## α-cristobalite SiO2(101) with 4.9 single silanols per nm², Hf atom (in C2H3Cl2HfO2; bonded to 2 O and 2 Cl, and to 2 O of the surface) of the adsorbed product of the step O-HfCl3* + AcOH → O-HfCl2(OAc)* + HCl (earlier: HfCl4 binds at O-H and loses Cl as HCl), coverage 0.61 per nm²
r²SCAN ΔSCF on r²SCAN+rVV10 geometries results
remark: its lab check passed, but had no case like this; its calibration, in a metal, may not carry over; the product may have lower forms; less sure for a transition metal in a compound
Hf 4f7/2 BE (vs. E_vac of the adsorbate-free surface, one-point calibration to experiment): 23.25 eV

## m-hafnium oxide, complex of tin incorporated on the hafnium sublattice and tin incorporated on the hafnium sublattice, charge +1, spin 1/2, about C1 symmetry, nucleus: Hf with 7 O at 2.04 to 2.24 Å, 2.24 Å from the atom with the most spin
HSE06 hybrid DFT results
remark: the isotropic part lacks core polarization
¹⁷⁷Hf Fermi contact hyperfine interaction: -14.5 MHz
¹⁷⁷Hf anisotropic hyperfine parameter b (A∥ = a + 2b): -0.71 MHz